| crystal | case | theory | remark | result |
|---|---|---|---|---|
| amorphous HfO2 with 6.7 OH per nm² | inhibitor layer of 2,2,6,6-tetramethyl-3,5-heptanedione (enol) (bound by Hthd + OH* → C11H19O2* + H2O), 1.19 nm² cell, 0.8 molecules per nm² | r2SCAN+rVV10 | one patch of a glass that a learned potential made | average length of the O–Hf bonds anchoring the molecules to the surface 2.18 Å; mean qB of the largest adsorbed fragment of each molecule -0.72 e; change in surface dipole moment per simulation cell from the uninhibited surface (positive when its positive end faces outward) 0.54 e Å |
| neutral Se atom interacting with a neutral Cd atom in vacuum | CM-frame energies, classical scattering off the repulsive wall of the lowest electronic state found | scalar-relativistic r2SCAN | not checked against measurements | elastic momentum-transfer cross section Qm at 100 eV 4.56 Å²; elastic momentum-transfer cross section Qm at 300 eV 2.96 Å²; elastic momentum-transfer cross section Qm at 1000 eV 1.67 Å²; elastic momentum-transfer cross section Qm at 3000 eV 0.870 Å² |
| yttrium-doped wurtzite AlN (16.7% of cation sites) | (0001) layer biaxially strained by 0%, one quasi-random Al40Y8N48 structure, one polar domain | LDA | not checked against measurements | piezoelectric modulus e33 1.98 C/m2; piezoelectric modulus e31 -0.81 C/m2; piezoelectric modulus e15 -0.43 C/m2; e31,eff of a substrate-clamped thin film -1.69 C/m2 |
| cassiterite (SnO2) | substitutional nitrogen impurity at the oxygen site complexed with a hydrogen interstitial defect, charge +1, spin 1/2, about Cs symmetry, nucleus: Sn with 5 O at 2.03 to 2.07 Å and 1 N at 2.13 Å, 2.13 Å from the atom with the most spin | PBEsol on HSE06 geometries | a lower, rearranged state exists | site spin magnetisation (Voronoi-cell integration) -0.004 electrons |
| Al bearing 3 CH3CH(CH2)CH3 ligands, adsorbed on the mixed Al–Sc-terminated (111) facet of Al3Sc | - | rev-vdW-DF2 | - | shortest aluminum-aluminum bond from adsorbate to surface 2.81 Å; minimum bond length from adsorbed-species aluminum to surface scandium 3.19 Å; minimum bond length from adsorbed-species carbon to surface scandium 2.46 Å; minimum bond length from adsorbed-species hydrogen to surface scandium 2.12 Å; maximum Al-C bond length within the adsorbate 2.06 Å; max. C-C bond length (adsorbate) 1.55 Å |
| clean (0001) facet of Ru | reaction C5H9O2* → C4H9* + CO2 at a full inhibitor layer of pivalic acid (bound by tBuCOOH → C5H9O2* + ½ H2; 3.8 per nm²), 1.57 nm² of surface per supercell | transition-state theory on optB88-vdW//r2SCAN+rVV10 | r2SCAN+rVV10 missed its lab check on layers' densities and losses; a higher saddle may lie on the way; faster ways of decomposing weren't searched; other bonds change too; the loss may only thin the layer; with estimated vibrations | log10 of the net turnover frequency in s⁻¹ at 150 °C, neglecting competing reactions -6.8; log10 of the net turnover frequency in s⁻¹ at 250 °C, neglecting competing reactions -3.0; log10 of the net turnover frequency in s⁻¹ at 350 °C, neglecting competing reactions -0.4; log10 of the net turnover frequency in s⁻¹ at 450 °C, neglecting competing reactions 1.5 |
| reaction of TaCl5 with Si2Cl6 to form Ta(SiCl3)Cl4 and SiCl4 in the gas phase | - | ωB97X-D3(BJ) | - | d(Ta-Cl) for the reacting bond of reactant 1 2.27 Å; Mayer's bond order for the reacting tantalum-chlorine bond in the first-listed reactant 1.22; Hirshfeld charge of Ta in the first reactant 0.61 e; d(Si–Si) of the reacting bond in the second reactant 2.31 Å; MBO(Si–Si) for the reacting bond in the second reactant 0.90; partial atomic charge (Hirshfeld) on the reacting silicon of the second reactant 0.24 e |
| elementary step Al(acac)(N(CH3)2)2* → Al(N(CH3)2)2* + acac* over IrAl(110) with mixed Al/Ir termination | acac: acetylacetonate | harmonic transition-state theory on RPBE//rev-vdW-DF2 | the saddle has no imaginary mode on a rigid slab; the barrier may be too low, as DFT didn't follow the whole path; the reactant is unbound in this method, so this means little | 200 °C forward rate constant, log10(k/s⁻¹) 11.5; 300 °C forward rate constant, log10(k/s⁻¹) 12.2; 400 °C forward rate constant, log10(k/s⁻¹) 12.7 |
| amorphous In-Ga-Zn oxide (In:Ga:Zn = 2:1:1) | In atom (bonded to 4 O; to 5 O without the defect; 2.67 Å from the defect) at an O vacancy holding one H (charge -1; as H on metal; the missing O was bonded to 4 In; nearest metals In at 1.9 Å, In at 2.4 Å, In at 2.7 Å, In at 2.9 Å and In at 3.5 Å) | HSE06 on r2SCAN geometries | such values missed their lab check, which had only other elements; a learned potential made the glass; it may ionize in a larger cell; metals trap two of the electrons, and in HSE06 such forms are almost never as stable as charge +1 | C_Q(¹¹⁵In) -274 MHz |
| amorphous In-Zn oxide (In:Zn = 1:3) | Zn atom (bonded to 3 O; to 4 O without the defect; 1.77 Å from the defect) at an O vacancy holding one H (charge -1; as H on metal; the missing O was bonded to 1 In and 3 Zn; nearest metals In at 1.4 Å, Zn at 1.8 Å, Zn at 2.1 Å, Zn at 2.7 Å and Zn at 3.3 Å) | r2SCAN | not checked against measurements; a learned potential made the glass; it may ionize in a larger cell; metals trap two of the electrons, and in HSE06 such forms are almost never as stable as charge +1; without the cell's charged background, about 0.2 eV higher per unit of positive charge; with the core hole its sign may differ | initial-state ΔBE(Zn 1s) vs. the Zn mean in the defect-free film 0.58 eV; initial-state Zn 1s core-level shift (CLS) from the same atom's binding energy in the pristine structure 0.74 eV |
| t-Hf0.5Zr0.5O2 (P42/nmc) | epitaxially strained to the (101) plane of the polar phase at -2% biaxial strain, in its own lowest-energy orientation, single Hf16Zr16O64 SQS | r2SCAN+rVV10 | - | average Born effective charge of Hf 5.32 e; average Born effective charge of Zr 5.40 e; average Born effective charge of O -2.68 e |
| bare amorphous InGaZnO4 | C atom (bonded to 2 O, and to O of the surface) of intact adsorbed CO2, coverage 0.86 per nm² | r2SCAN on r2SCAN+rVV10 geometries | one small patch, and a learned potential made the glass; a bond of the surface opens | C Bader charge (ground state) 2.29 e |